LAK on r²SCAN geometries gives a Ga atom (bonded to 4 O; 3.91 Å from the defect) at interstitial H (charge -1; as H on metal; nearest metals In at 1.8 Å, In at 1.9 Å, Ga at 3.1 Å, In at 3.2 Å and In at 3.4 Å) in amorphous In-Ga oxide (In:Ga = 3:1) (remark: such values missed their lab check; a learned potential made the glass; usually not the lowest form at this charge; includes a lasting rearrangement of the glass) a nuclear quadrupole coupling constant C_Q of ⁷¹Ga of 17.7 MHz.

HSE06 on r²SCAN geometries predicts that a Ga atom (bonded to 5 O; 2.99 Å from the defect) at interstitial H (charge -1; as H on metal; nearest metals Ga at 1.6 Å, Zn at 1.7 Å, Ga at 2.5 Å, Ga at 3.0 Å and In at 3.0 Å) in In-Ga-Zn oxide (amorphous, 2:3:1 metal atomic ratio) (remark: such values missed their lab check; a learned potential made the glass; usually not the lowest form at this charge; includes a lasting rearrangement of the glass) has a nuclear quadrupole coupling constant C_Q of ⁷¹Ga of -9.2 MHz.

LAK on r²SCAN geometries predicts that a Ga atom (with a share of the trapped electrons; neighbours O at 1.86, 1.90 and 1.94 Å; nearest metal Ga at 2.46 Å; 5.19 Å from the defect) at an O vacancy holding one H (charge -1; as H on metal; the missing O was bonded to 2 In and 2 Zn; nearest metals In at 2.0 Å, Zn at 2.0 Å, In at 2.5 Å, Zn at 2.8 Å and Ga at 3.6 Å) in InGaZnO4 (amorphous) (remark: such values missed their lab check; a learned potential made the glass; it may ionize in a larger cell; metals trap two of the electrons, and in HSE06 such forms are almost never as stable as charge +1) has a nuclear quadrupole coupling constant C_Q of ⁷¹Ga of -19.6 MHz and an asymmetry parameter η of the electric field gradient tensor of 0.57.

r²SCAN predicts that a Ga atom (bonded to 4 O; 2.34 Å from the defect) at interstitial H (charge -1; as H on metal; nearest metals In at 1.8 Å, Ga at 2.3 Å, Ga at 2.9 Å, In at 3.0 Å and Ga at 3.2 Å) in amorphous InGaO_x (In/Ga = 1/1) (remark: such values missed their lab check; a learned potential made the glass; usually not the lowest form at this charge) has a nuclear quadrupole coupling constant C_Q of ⁷¹Ga of -24.6 MHz and an asymmetry parameter η of the electric field gradient tensor of 0.20.

HSE06 on r²SCAN geometries gives a Ga atom (bonded to 4 O at 1.81 to 1.93 Å) in amorphous GaZnO_x (Ga/Zn = 1/2) (quenched structure 1, no defects) (remark: such values missed their lab check; a learned potential made the glass) a nuclear quadrupole coupling constant C_Q of ⁷¹Ga of 22.7 MHz.

HSE06 on r²SCAN geometries predicts that a Ga atom (bonded to 5 O; 4.00 Å from the defect) at an O vacancy (charge 0; the missing O was bonded to 1 Ga and 2 Zn; nearest metals Ga at 1.6 Å, Zn at 1.7 Å, Zn at 1.7 Å, Zn at 3.0 Å and Zn at 3.2 Å) in In-Ga-Zn oxide (amorphous, 5:1:3 metal atomic ratio) (remark: such values missed their lab check; a learned potential made the glass) has a nuclear quadrupole coupling constant C_Q of ⁷¹Ga of -23.4 MHz.

r²SCAN gives a Ga atom (bonded to 4 O at 1.81 to 1.90 Å) (the higher in coupling of 2 such) in In-Ga-Zn oxide (amorphous, 2:2:1 metal atomic ratio) (quenched structure 1, no defects) (remark: such values missed their lab check; a learned potential made the glass) a nuclear quadrupole coupling constant C_Q of ⁷¹Ga of 16.7 MHz and an asymmetry parameter η of the electric field gradient tensor of 0.55.

LAK on r²SCAN geometries gives a Ga atom (bonded to 5 O; 3.82 Å from the defect) at an O vacancy holding one H (charge -1; as H on metal; the missing O was bonded to 3 Ga; nearest metals Ga at 1.8 Å, Ga at 1.9 Å, Ga at 2.2 Å, Ga at 3.3 Å and Ga at 3.9 Å) in amorphous InGaO_x (In/Ga = 1/5) (remark: such values missed their lab check; a learned potential made the glass; metals trap two of the electrons, and in HSE06 such forms are almost never as stable as charge +1) a nuclear quadrupole coupling constant C_Q of ⁷¹Ga of -9.9 MHz.

HSE06 on r²SCAN geometries gives a Ga atom (bonded to 5 O at 1.84 to 2.07 Å) in In-Ga-Zn oxide (amorphous, 2:1:3 metal atomic ratio) (quenched structure 1, no defects) (remark: such values missed their lab check; a learned potential made the glass) a nuclear quadrupole coupling constant C_Q of ⁷¹Ga of -14.5 MHz.

r²SCAN gives a Ga atom (bonded to 4 O at 1.80 to 1.93 Å) (the lower in coupling of 2 such) in amorphous In-Ga-Zn oxide (In:Ga:Zn = 1:2:1) (defect-free, quenched sample 3) (remark: such values missed their lab check; a learned potential made the glass) a nuclear quadrupole coupling constant C_Q of ⁷¹Ga of -22.1 MHz and an asymmetry parameter η of the electric field gradient tensor of 0.85.

HSE06 on r²SCAN geometries gives a Ga atom (bonded to 5 O at 1.87 to 2.07 Å) in amorphous In-Ga-Zn oxide (In:Ga:Zn = 3:1:2) (defect-free, quenched sample 4) (remark: such values missed their lab check; a learned potential made the glass) a nuclear quadrupole coupling constant C_Q of ⁷¹Ga of -13.6 MHz.

HSE06 on r²SCAN geometries gives a Ga atom (with a share of the trapped electrons; neighbours O at 1.98, 1.99 and 2.20 Å; nearest metal Ga at 2.96 Å; 1.98 Å from the defect) at interstitial H (charge -1; as a hydroxyl; nearest metals Ga at 2.0 Å, Ga at 2.5 Å, Ga at 2.5 Å, Ga at 3.1 Å and Ga at 3.7 Å) in Ga2O3 (amorphous) (remark: such values missed their lab check; a learned potential made the glass; metals trap two of the electrons, and in HSE06 such forms are almost never as stable as charge +1) a nuclear quadrupole coupling constant C_Q of ⁷¹Ga of 33.2 MHz and an asymmetry parameter η of the electric field gradient tensor of 0.83.

LAK on r²SCAN geometries gives a Ga atom (with a share of the trapped electrons; neighbours O at 1.84, 1.88 and 1.92 Å; nearest metal In at 2.65 Å; 4.57 Å from the defect) at interstitial H (charge -1; as a hydroxyl; nearest metals Ga at 2.4 Å, Zn at 2.5 Å, Zn at 2.5 Å, Zn at 2.7 Å and Ga at 2.7 Å) in In-Ga-Zn oxide (amorphous, 1:3:2 metal atomic ratio) (remark: such values missed their lab check; a learned potential made the glass; metals trap two of the electrons, and in HSE06 such forms are almost never as stable as charge +1; includes a lasting rearrangement of the glass; the sign means little, as η is near 1) a nuclear quadrupole coupling constant C_Q of ⁷¹Ga of 12.6 MHz and an asymmetry parameter η of the electric field gradient tensor of 0.95.

HSE06 on r²SCAN geometries gives a Ga atom (bonded to 4 O; 2.91 Å from the defect) at an O vacancy holding two H (charge 0; as two H on metals; the missing O was bonded to 2 In and 2 Zn; nearest metals Zn at 1.9 Å, In at 2.2 Å, Zn at 2.5 Å, In at 2.5 Å and Zn at 3.0 Å) in In-Ga-Zn oxide (amorphous, 3:1:1 metal atomic ratio) (remark: such values missed their lab check; a learned potential made the glass) a nuclear quadrupole coupling constant C_Q of ⁷¹Ga of -21.5 MHz.

LAK on r²SCAN geometries predicts that a Ga atom (bonded to 5 O; 2.08 Å from the defect) at an O vacancy holding one H (charge +1; as H on metal; the missing O was bonded to 1 In and 3 Ga; nearest metals Ga at 2.1 Å, Ga at 2.1 Å, In at 2.2 Å, Ga at 2.4 Å and Ga at 3.2 Å) in amorphous InGaO_x (In/Ga = 1/2) (remark: such values missed their lab check; a learned potential made the glass) has a nuclear quadrupole coupling constant C_Q of ⁷¹Ga of 13.3 MHz.

r²SCAN with semicore states gives a Ga atom (bonded to 4 O at 1.85 to 1.94 Å) in In-Ga-Zn oxide (amorphous, 1:1:2 metal atomic ratio) (quenched structure 1, no defects) (remark: such values missed their lab check; a learned potential made the glass) a nuclear quadrupole coupling constant C_Q of ⁷¹Ga of 16.6 MHz.